formula; functional; remark; formation energy when neutral (from fcc Pb and solid Se) [eV]
Pb substitutional at the Se site of freestanding single-layer 2H-MoSe2; r2SCAN+rVV10; not checked against measurements; 2.55